DFT results

[DFT (PBEsol)] Hg2GeSe4 (I-42m, no. 121): strong-absorption edge at α = 10 × 10⁴ cm⁻¹ = 1.817 eV, reflectance at 589 nm = 38.59 %, refractive index at 589 nm = 3.929, extinction coefficient κ (λ = 589 nm) = 1.138, refractive index at 193 nm = 1.886, extinction coefficient κ (λ = 193 nm) = 1.953
[DFT (PBEsol)] Al2Zn3S5Se (R3, no. 146), biaxially strained by +2% in the (0001) plane: strong-absorption edge at α = 10 × 10⁴ cm⁻¹ = 3.401 eV, reflectance at 589 nm = 21.34 %, refractive index at 589 nm = 2.717, extinction coefficient κ (λ = 589 nm) = 0.003, refractive index at 193 nm = 2.441, extinction coefficient κ (λ = 193 nm) = 1.993
[HSE06 hybrid DFT] InLuSr2Te4 (P2/m, no. 10): strong-absorption edge at α = 10 × 10⁴ cm⁻¹ = 2.340 eV, reflectance at 589 nm = 29.55 %, refractive index at 589 nm = 3.363, extinction coefficient κ (λ = 589 nm) = 0.239, refractive index at 193 nm = 1.310, extinction coefficient κ (λ = 193 nm) = 2.319
[GAM] NiN4H6O4 (C2/m): strong-absorption edge at α = 10 × 10⁴ cm⁻¹ = 2.525 eV, reflectance at 589 nm = 16.12 %, refractive index at 589 nm = 2.340, extinction coefficient κ (λ = 589 nm) = 0.057, refractive index at 193 nm = 1.182, extinction coefficient κ (λ = 193 nm) = 0.105
[r2SCAN meta-GGA] SrBaO4 (C2/m, no. 12), 8 GPa: strong-absorption edge at α = 10 × 10⁴ cm⁻¹ = 6.808 eV, reflectance at 589 nm = 9.732 %, refractive index at 589 nm = 1.907, extinction coefficient κ (λ = 589 nm) = 0.000, refractive index at 193 nm = 2.319, extinction coefficient κ (λ = 193 nm) = 0.018
[r2SCAN meta-GGA] LiNaK4B2P4 (Cm, no. 8): strong-absorption edge at α = 10 × 10⁴ cm⁻¹ = 2.656 eV, reflectance at 589 nm = 20.34 %, refractive index at 589 nm = 2.643, extinction coefficient κ (λ = 589 nm) = 0.000, refractive index at 193 nm = 1.721, extinction coefficient κ (λ = 193 nm) = 1.196
[DFT (PBEsol)] YLaCs2O4 (P2/m, no. 10): strong-absorption edge at α = 10 × 10⁴ cm⁻¹ = 4.584 eV, reflectance at 589 nm = 13.75 %, refractive index at 589 nm = 2.178, extinction coefficient κ (λ = 589 nm) = 0.000, refractive index at 193 nm = 2.349, extinction coefficient κ (λ = 193 nm) = 0.953
[r2SCAN0] tetragonal Ti3Bi4O12, 2.5 GPa (remark: doubtful: the result may have an error that comes from the set-up or the analysis): strong-absorption edge at α = 10 × 10⁴ cm⁻¹ = 5.672 eV, reflectance at 589 nm = 16.69 %, refractive index at 589 nm = 2.381, refractive index at 193 nm = 3.514, extinction coefficient κ (λ = 193 nm) = 1.081; vs experimental value: Ti3Bi4O12 (phase not stated) at ambient pressure: refractive index 2.59 (single crystal)
[r2SCAN meta-GGA] AgSbS2 (Pnma, no. 62), 3 GPa: strong-absorption edge at α = 10 × 10⁴ cm⁻¹ = 2.005 eV, reflectance at 589 nm = 39.99 %, refractive index at 589 nm = 4.330, extinction coefficient κ (λ = 589 nm) = 0.675, refractive index at 193 nm = 1.781, extinction coefficient κ (λ = 193 nm) = 1.851
[rMGGAC] ZrSeTe (I212121, no. 24): strong-absorption edge at α = 10 × 10⁴ cm⁻¹ = 2.143 eV, reflectance at 589 nm = 28.00 %, refractive index at 589 nm = 3.188, extinction coefficient κ (λ = 589 nm) = 0.416, refractive index at 193 nm = 1.327, extinction coefficient κ (λ = 193 nm) = 0.998
[DFT (PBEsol)] Mg2PN3 (Cmce, no. 64): strong-absorption edge at α = 10 × 10⁴ cm⁻¹ = 4.982 eV, reflectance at 589 nm = 15.43 %, refractive index at 589 nm = 2.293, extinction coefficient κ (λ = 589 nm) = 0.000, refractive index at 193 nm = 2.914, extinction coefficient κ (λ = 193 nm) = 1.165
[DFT (PBEsol)] Ag2BaSiS3Se (P1, no. 1): strong-absorption edge at α = 10 × 10⁴ cm⁻¹ = 2.501 eV, reflectance at 589 nm = 27.57 %, refractive index at 589 nm = 3.208, extinction coefficient κ (λ = 589 nm) = 0.095, refractive index at 193 nm = 2.021, extinction coefficient κ (λ = 193 nm) = 1.835
[SCAN] TaSn2LaO6 (Fm-3m, no. 225): strong-absorption edge at α = 10 × 10⁴ cm⁻¹ = 2.798 eV, reflectance at 589 nm = 25.26 %, refractive index at 589 nm = 3.007, refractive index at 193 nm = 1.519, extinction coefficient κ (λ = 193 nm) = 1.602
[HSE06 hybrid DFT] Sn2ZnBeAs4 (I-42m, no. 121): strong-absorption edge at α = 10 × 10⁴ cm⁻¹ = 2.096 eV, reflectance at 589 nm = 37.15 %, refractive index at 589 nm = 4.062, extinction coefficient κ (λ = 589 nm) = 0.477, refractive index at 193 nm = 1.454, extinction coefficient κ (λ = 193 nm) = 2.719
[HSE06 hybrid DFT] YNaSSe (R3m, no. 160), sheared by +3% between the [0001] and [1-100] axes: strong-absorption edge at α = 10 × 10⁴ cm⁻¹ = 3.945 eV, reflectance at 589 nm = 16.36 %, refractive index at 589 nm = 2.359, extinction coefficient κ (λ = 589 nm) = 0.000, refractive index at 193 nm = 2.592, extinction coefficient κ (λ = 193 nm) = 1.143
[M05-2X] La2PbI2 (R-3m), -1% biaxial strain in the (001) plane: strong-absorption edge at α = 10 × 10⁴ cm⁻¹ = 2.929 eV, reflectance at 589 nm = 23.37 %, refractive index at 589 nm = 2.872, extinction coefficient κ (λ = 589 nm) = 0.000, refractive index at 193 nm = 2.488, extinction coefficient κ (λ = 193 nm) = 1.326
[HSE06 hybrid DFT] Zn2SrBaCl8 (I-4, no. 82): strong-absorption edge at α = 10 × 10⁴ cm⁻¹ = 6.553 eV, reflectance at 589 nm = 7.519 %, refractive index at 589 nm = 1.756, extinction coefficient κ (λ = 589 nm) = 0.000, refractive index at 193 nm = 2.212, extinction coefficient κ (λ = 193 nm) = 0.077
[HSE06 hybrid DFT] In5As3S3 (Pmm2, no. 25): strong-absorption edge at α = 10 × 10⁴ cm⁻¹ = 2.463 eV, reflectance at 589 nm = 26.84 %, refractive index at 589 nm = 3.117, extinction coefficient κ (λ = 589 nm) = 0.304, refractive index at 193 nm = 1.746, extinction coefficient κ (λ = 193 nm) = 2.027
[r2SCAN+D4] Bi2Te3 (P21/m, no. 11): strong-absorption edge at α = 10 × 10⁴ cm⁻¹ = 1.362 eV, reflectance at 589 nm = 59.03 %, refractive index at 589 nm = 6.016, extinction coefficient κ (λ = 589 nm) = 3.084, refractive index at 193 nm = 1.186, extinction coefficient κ (λ = 193 nm) = 1.194; vs experimental value: Bi2Te3 (phase not stated): refractive index 9.2 (mean over infrared transmission region)
[PBE0-1/3] NaBe2Zn2P3 (R3m), R3m order with 50% unlike pairs: strong-absorption edge at α = 10 × 10⁴ cm⁻¹ = 3.701 eV, reflectance at 589 nm = 22.88 %, refractive index at 589 nm = 2.834, extinction coefficient κ (λ = 589 nm) = 0.000, refractive index at 193 nm = 3.649, extinction coefficient κ (λ = 193 nm) = 2.908
[DFT (PBEsol)] Cd3GeS3Te (Amm2): strong-absorption edge at α = 10 × 10⁴ cm⁻¹ = 1.904 eV, reflectance at 589 nm = 36.07 %, refractive index at 589 nm = 3.871, extinction coefficient κ (λ = 589 nm) = 0.701, refractive index at 193 nm = 1.734, extinction coefficient κ (λ = 193 nm) = 2.043
[HSE06 hybrid DFT] AlAgSe2 (P-4m2, no. 115), biaxially strained by -3% in the (001) plane: strong-absorption edge at α = 10 × 10⁴ cm⁻¹ = 3.553 eV, reflectance at 589 nm = 19.50 %, refractive index at 589 nm = 2.580, extinction coefficient κ (λ = 589 nm) = 0.063, refractive index at 193 nm = 2.369, extinction coefficient κ (λ = 193 nm) = 1.553; vs experimental value: unstrained AlAgSe2 (chalcopyrite, I-42d): refractive index 2.47
[r2SCAN meta-GGA] beta-GaAgO2, biaxially strained by -0.5% in the (100) plane: strong-absorption edge at α = 10 × 10⁴ cm⁻¹ = 3.297 eV, reflectance at 589 nm = 13.00 %, refractive index at 589 nm = 2.090, extinction coefficient κ (λ = 589 nm) = 0.247, refractive index at 193 nm = 1.950, extinction coefficient κ (λ = 193 nm) = 0.692
[rev-vdW-DF2] PtHfS3Te (P3m1, no. 156), +4.5% axial strain in the [0001] direction: strong-absorption edge at α = 10 × 10⁴ cm⁻¹ = 1.224 eV, reflectance at 589 nm = 39.17 %, refractive index at 589 nm = 3.808, extinction coefficient κ (λ = 589 nm) = 1.386, refractive index at 193 nm = 1.896, extinction coefficient κ (λ = 193 nm) = 1.915
[DD-r2SCANH] AgAlO2 (P63/mmc), +2.4% biaxial strain in the (11-20) plane, other dimensions held: strong-absorption edge at α = 10 × 10⁴ cm⁻¹ = 4.765 eV, reflectance at 589 nm = 13.64 %, refractive index at 589 nm = 2.171, extinction coefficient κ (λ = 589 nm) = 0.000, refractive index at 193 nm = 1.595, extinction coefficient κ (λ = 193 nm) = 1.544
[DFT (PBEsol)] Mg2TeO5 (Cmcm, no. 63) (remark: doubtful: two programs disagree under PBEsol): strong-absorption edge at α = 10 × 10⁴ cm⁻¹ = 3.819 eV, refractive index at 589 nm = 1.961, refractive index at 193 nm = 2.019
[r2SCAN meta-GGA] CdRb2GeSe4 (I-4, no. 82), cell parameters taken from K2CdGeSe4: strong-absorption edge at α = 10 × 10⁴ cm⁻¹ = 2.751 eV, reflectance at 589 nm = 19.94 %, refractive index at 589 nm = 2.614, extinction coefficient κ (λ = 589 nm) = 0.021, refractive index at 193 nm = 1.920, extinction coefficient κ (λ = 193 nm) = 1.357
[r2SCAN meta-GGA] VNbCaO6 (Cm, no. 8): strong-absorption edge at α = 10 × 10⁴ cm⁻¹ = 3.071 eV, refractive index at 589 nm = 2.408, extinction coefficient κ (λ = 589 nm) = 0.000, refractive index at 193 nm = 2.027
[r2SCAN meta-GGA] SnSr2O4 (P42/ncm, no. 138), -0.5% axial strain in the [001] direction: strong-absorption edge at α = 10 × 10⁴ cm⁻¹ = 4.763 eV, reflectance at 589 nm = 10.23 %, refractive index at 589 nm = 1.941, extinction coefficient κ (λ = 589 nm) = 0.000, refractive index at 193 nm = 2.449, extinction coefficient κ (λ = 193 nm) = 0.571
[MGGAC] As4Se2S3 (C2/c, no. 15), -3.6% axial strain along [100] at fixed cross-section: strong-absorption edge at α = 10 × 10⁴ cm⁻¹ = 2.274 eV, reflectance at 589 nm = 30.80 %, refractive index at 589 nm = 3.447, refractive index at 193 nm = 2.101, extinction coefficient κ (λ = 193 nm) = 1.797
[HSE06 hybrid DFT] Ga6As3P2Sb (Cm, no. 8), +2% axial strain in the [001] direction: strong-absorption edge at α = 10 × 10⁴ cm⁻¹ = 1.838 eV, reflectance at 589 nm = 40.71 %, refractive index at 589 nm = 4.383, extinction coefficient κ (λ = 589 nm) = 0.771, refractive index at 193 nm = 1.389, extinction coefficient κ (λ = 193 nm) = 2.780
[r2SCAN+D3(BJ)] AuS2Cl (C2221, no. 20), -1% axial strain in the [100] direction: strong-absorption edge at α = 10 × 10⁴ cm⁻¹ = 1.502 eV, reflectance at 589 nm = 45.92 %, refractive index at 589 nm = 3.567, extinction coefficient κ (λ = 589 nm) = 2.351, refractive index at 193 nm = 2.029, extinction coefficient κ (λ = 193 nm) = 1.224